First-principles data

When Ti on Zr's site in HfZrO4 [Cmmm] is calculated with r2SCAN, the shortest Ti–O separation, defect charge +1 is 1.87 Å, the displacement of Ti from the lattice site in charge state +1 is 0.20 Å, the shortest Ti–O separation, defect charge -2 is 2.14 Å and the displacement of Ti from the lattice site in charge state -2 is 0.01 Å.
When substitutional titanium on the zirconium site in m-ZrO₂ is calculated with DD-RSH-CAM (remark: this charge state isn't settled), the shortest Ti–O separation, defect charge -2 is 2.15 Å and the displacement of Ti from the lattice site in charge state -2 is 0.05 Å.
When substitutional titanium on the lanthanum site in A-La₂O₃ is calculated with DD-RSH-CAM, the shortest Ti–O separation, defect charge +1 is 1.80 Å, the displacement of Ti from the lattice site in charge state +1 is 0.77 Å, the shortest Ti–O separation, defect charge 0 is 1.89 Å, the displacement of Ti from the lattice site in charge state 0 is 0.62 Å, the shortest Ti–O separation, defect charge -2 is 1.94 Å and the displacement of Ti from the lattice site in charge state -2 is 0.94 Å.
We ran r2SCAN on substitutional titanium on the hafnium site in t-HfO₂ (remark: this charge state isn't settled) and found that its shortest Ti–O separation, defect charge +2 is 1.86 Å, its displacement of Ti from the lattice site in charge state +2 is 0.37 Å, its shortest Ti–O separation, defect charge -2 is 2.13 Å, its displacement of Ti from the lattice site in charge state -2 is 0.22 Å, its shortest Ti–O separation, defect charge -4 is 2.08 Å and its displacement of Ti from the lattice site in charge state -4 is 0.62 Å.
When substitutional titanium on the tantalum site in ferroelectric TaLiO₃ [R3c, no. 161] is calculated with HSE06 (remark: this charge state isn't settled), the shortest Ti–O separation, defect charge +3 is 1.76 Å, the displacement of Ti from the lattice site in charge state +3 is 0.61 Å, the shortest Ti–O separation, defect charge +2 is 1.78 Å, the displacement of Ti from the lattice site in charge state +2 is 0.41 Å, the shortest Ti–O separation, defect charge -1 is 1.86 Å and the displacement of Ti from the lattice site in charge state -1 is 0.06 Å.
We ran r2SCAN on substitutional titanium on the indium site in bixbyite In₂O₃ (Wyckoff 24d, CN = 6 (O), d_avg = 2.19 Å) (remark: this charge state isn't settled) and found that its shortest Ti–O separation, defect charge +1 is 1.95 Å and its displacement of Ti from the lattice site in charge state +1 is 0.02 Å.
We ran DD-RSH-CAM on substitutional titanium on the copper site in cuprite Cu₂O (remark: this charge state isn't settled) and found that its shortest Ti–O separation, defect charge +2 is 1.84 Å, its displacement of Ti from the lattice site in charge state +2 is 1.02 Å, its shortest Ti–O separation, defect charge +1 is 1.89 Å and its displacement of Ti from the lattice site in charge state +1 is 0.01 Å.
We ran DD-RSH-CAM on substitutional titanium on the tellurium site in α-TeO₂ [P4₁2₁2, no. 92] (remark: this charge state isn't settled) and found that its shortest Ti–O separation, defect charge +3 is 1.67 Å, its displacement of Ti from the lattice site in charge state +3 is 0.97 Å, its shortest Ti–O separation, defect charge 0 is 1.72 Å, its displacement of Ti from the lattice site in charge state 0 is 0.31 Å, its shortest Ti–O separation, defect charge -2 is 1.77 Å and its displacement of Ti from the lattice site in charge state -2 is 0.47 Å.
When substitutional titanium on the zirconium site in zircon (ZrSiO₄) is calculated with HSE06 (remark: this charge state isn't settled), the shortest Ti–O separation, defect charge +2 is 1.89 Å, the displacement of Ti from the lattice site in charge state +2 is 0.32 Å, the shortest Ti–O separation, defect charge -1 is 2.14 Å, the displacement of Ti from the lattice site in charge state -1 is 0.00 Å, the shortest Ti–O separation, defect charge -2 is 2.12 Å and the displacement of Ti from the lattice site in charge state -2 is 0.16 Å.
When interstitial Ti in Si2ON2 [Cmc21] is calculated with r2SCAN (remark: the guest may have taken a host atom's site), the shortest Ti–O separation, defect charge -2 is 1.81 Å.
When substitutional titanium on the zirconium site in orthorhombic perovskite ZrPbO₃ [Pbam, no. 55] is calculated with DD-RSH-CAM (remark: this charge state isn't settled), the shortest Ti–O separation, defect charge -3 is 1.98 Å and the displacement of Ti from the lattice site in charge state -3 is 0.06 Å.
We ran HSE06 on the titanium interstitial in alpha-Ga₂O₃ [R-3c, no. 167] (remark: the guest may have taken a host atom's site) and found that its shortest Ti–O separation, defect charge +4 is 1.80 Å.
When the titanium interstitial in ferroelectric NbLiO₃ is calculated with DD-RSH-CAM (remark: the guest may have taken a host atom's site; this charge state isn't settled), the shortest Ti–O separation, defect charge +4 is 1.88 Å and the shortest Ti–O separation, defect charge +3 is 1.95 Å.
When the titanium interstitial in rhombohedral perovskite AlLaO₃ is calculated with HSE06, the shortest Ti–O separation, defect charge +2 is 1.91 Å, the shortest Ti–O separation, defect charge +1 is 2.01 Å and the shortest Ti–O separation, defect charge 0 is 2.03 Å.
We ran HSE06 on substitutional titanium on the silicon site in zircon-type HfSiO₄ and found that its shortest Ti–O separation, defect charge +2 is 1.76 Å, its displacement of Ti from the lattice site in charge state +2 is 1.01 Å, its shortest Ti–O separation, defect charge 0 is 1.76 Å, its displacement of Ti from the lattice site in charge state 0 is 0.00 Å, its shortest Ti–O separation, defect charge -1 is 1.85 Å and its displacement of Ti from the lattice site in charge state -1 is 0.00 Å.
When interstitial Ti in cubic Y2O3 [Ia-3] is calculated with r2SCAN (remark: this charge state isn't settled), the shortest Ti–O separation, defect charge -1 is 2.20 Å, the shortest Ti–O separation, defect charge -2 is 2.20 Å and the shortest Ti–O separation, defect charge -3 is 2.18 Å.